{"formula": "Sc2TiGeN", "sg": "P4/mmm", "xc": "DFT-HSE06", "remark": "doubtful: a missing or small moment may come from starting with too little spin, or none", "DOS within ~0.2 eV of E_F [states/eV per atom]": 0.705}
{"formula": "Nb1 W3", "sg": "P4/mmm", "xc": "LAK", "DOS within ~0.2 eV of E_F [states/eV per atom]": 0.336, "mean magnitude of the group velocity on the Fermi surface [10⁵ m/s]": 7.680}
{"formula": "A15 Nb₃Si", "sg": "Pm-3n", "case": "under uniaxial strain of +1% in the [110] direction", "xc": "TPSS", "DOS within ~0.2 eV of E_F [states/eV per atom]": 1.372, "E_strain [meV per atom]": 1.009, "uniaxial stress σ (positive in tension) [GPa]": 1.993}
{"formula": "La2BCl", "sg": "R-3m", "xc": "HSE03+SOC", "DOS within ~0.2 eV of E_F [states/eV per atom]": 0.696, "mean magnitude of the group velocity on the Fermi surface [10⁵ m/s]": 1.488}
{"formula": "Al1 Cd4", "sg": "Immm", "case": "in the unit cell of Mg₄Al", "xc": "DFT-PBEsol", "DOS within ~0.2 eV of E_F [states/eV per atom]": 0.353}
{"formula": "Ag1 In4 Ni1", "sg": "P4/mmm", "case": "under an applied pressure of 1.5 GPa", "xc": "DFT-PBEsol", "DOS within ~0.2 eV of E_F [states/eV per atom]": 0.365}
{"formula": "Zr5Ni3", "sg": "P4/mmm", "case": "on the lattice of Ti5Ni3", "xc": "DFT-PBEsol", "DOS within ~0.2 eV of E_F [states/eV per atom]": 0.830}
{"formula": "V4InGa", "sg": "C2/m", "xc": "DFT-r2SCAN", "DOS within ~0.2 eV of E_F [states/eV per atom]": 0.747}
{"formula": "Pt1 Rh1 Ta1", "sg": "Imm2", "xc": "r2SCAN+SOC", "DOS within ~0.2 eV of E_F [states/eV per atom]": 0.629, "mean magnitude of the group velocity on the Fermi surface [10⁵ m/s]": 4.540}
{"formula": "Mn1 Mo2 Ti1", "sg": "F-43m", "case": "in the unit cell of WMo₂Mn", "xc": "DFT-r2SCAN", "DOS within ~0.2 eV of E_F [states/eV per atom]": 0.756, "mean magnitude of the group velocity on the Fermi surface [10⁵ m/s]": 3.924}
{"formula": "Al1 Sc1 Zr2", "sg": "P4/mmm", "xc": "r2SCAN+rVV10", "DOS within ~0.2 eV of E_F [states/eV per atom]": 1.148, "mean magnitude of the group velocity on the Fermi surface [10⁵ m/s]": 2.321}
{"formula": "Mo2 S6 Sn1", "sg": "P-3m1", "case": "in the unit cell of Hf₂SnS₆", "xc": "DFT (LDA)", "DOS within ~0.2 eV of E_F [states/eV per atom]": 0.607, "maximum atom-resolved spin moment [μB]": 0.000}
{"formula": "Cu1 O2 Tl1", "sg": "R-3m", "xc": "DFT (LDA)", "DOS within ~0.2 eV of E_F [states/eV per atom]": 0.623, "mean magnitude of the group velocity on the Fermi surface [10⁵ m/s]": 1.534}
{"formula": "1T-palladium diselenide", "case": "under uniaxial strain of +1% in the [0001] direction", "xc": "DFT-HSE06", "DOS within ~0.2 eV of E_F [states/eV per atom]": 0.288, "mean magnitude of the group velocity on the Fermi surface [10⁵ m/s]": 4.995, "E_strain [meV per atom]": -0.015, "uniaxial stress σ (positive in tension) [GPa]": 0.065}
{"formula": "PtSi2", "sg": "Fm-3m", "xc": "DFT-PBEsol", "DOS within ~0.2 eV of E_F [states/eV per atom]": 0.297, "mean magnitude of the group velocity on the Fermi surface [10⁵ m/s]": 6.537}
{"formula": "Ti2Co", "sg": "I4/mcm", "xc": "DFT-PBEsol", "DOS within ~0.2 eV of E_F [states/eV per atom]": 1.358}
{"formula": "In2 Y1 Zn1", "sg": "P4/mmm", "xc": "DFT-PBEsol", "DOS within ~0.2 eV of E_F [states/eV per atom]": 0.306, "mean magnitude of the group velocity on the Fermi surface [10⁵ m/s]": 8.586, "VRH shear modulus G [GPa]": 45.45, "E_VRH [GPa]": 111.8, "elastic constant C11 [GPa]": 119.6, "elastic constant C12 [GPa]": 42.18}
{"formula": "Hf2 Y1", "sg": "R-3m", "xc": "optPBE-vdW", "DOS within ~0.2 eV of E_F [states/eV per atom]": 1.248, "mean magnitude of the group velocity on the Fermi surface [10⁵ m/s]": 2.762}
{"formula": "Ge1 Nb1 Ti1", "sg": "P-62m", "xc": "DFT-r2SCAN", "remark": "doubtful: the average over energy may be far from the value at the Fermi level itself, and can even change the other way", "DOS within ~0.2 eV of E_F [states/eV per atom]": 0.682}
{"formula": "TaVIr2", "sg": "I-4m2", "xc": "WC", "DOS within ~0.2 eV of E_F [states/eV per atom]": 0.869, "mean magnitude of the group velocity on the Fermi surface [10⁵ m/s]": 3.443}
{"formula": "NiS₂ (nickel disulfide)", "sg": "Pnnm", "xc": "DFT (LDA)", "DOS within ~0.2 eV of E_F [states/eV per atom]": 0.716}
{"formula": "FeB-type hafnium monosilicide", "case": "+2.25% [010]/[100] shear strain", "xc": "HSE12s", "DOS within ~0.2 eV of E_F [states/eV per atom]": 0.179, "E_strain [meV per atom]": 4.307, "shearing stress [GPa]": 3.601}
{"formula": "Ga1 Si1 Sr1", "sg": "I4₁md", "xc": "DFT-r2SCAN", "DOS within ~0.2 eV of E_F [states/eV per atom]": 0.390, "direction-averaged ω_p [eV]": 4.151, "in-plane Drude plasma frequency [eV]": 4.272, "intraband plasma energy for polarisation parallel to the c axis [eV]": 3.897, "orientationally averaged ρλ figure of merit [10⁻¹⁶ Ω m²]": 18.12, "ρλ perpendicular to the c-axis [10⁻¹⁶ Ω m²]": 17.25}
{"formula": "N1 Ti1 Zr2", "sg": "P6₃/mmc", "xc": "DFT-PBEsol", "DOS within ~0.2 eV of E_F [states/eV per atom]": 0.952, "VRH shear modulus G [GPa]": 69.98, "E_VRH [GPa]": 180.1, "elastic constant C11 [GPa]": 256.9, "elastic constant C12 [GPa]": 112.5, "elastic constant C13 [GPa]": 69.72}